When the (120) surface of TaMoFeCoSi2 in Pmn21 is calculated with PET-MAD, the E_ads(N2, molecular) (MLIP energies and geometries) is -0.89 eV.
We ran PET-MAD on the (100) surface plane of cubic CeIr3B in Pm-3m and found that its E_ads(N2, molecular) (MLIP energies and geometries) is -1.30 eV.
We ran PET-MAD on the (001) surface plane of tetragonal La3Ru2Zn2P in I4/mmm and found that its E_ads(N2, molecular) (MLIP energies and geometries) is -0.83 eV.
We ran PET-MAD on the (11-20) surface plane of trigonal TaPd24Cu2Zn10Al11 in P-3m1 and found that its E_ads(N2, molecular) (MLIP energies and geometries) is -0.72 eV.
When the (10-10) surface plane of C14 MgCo2 is calculated with PET-MAD, the E_ads(N2, molecular) (MLIP energies and geometries) is -1.30 eV.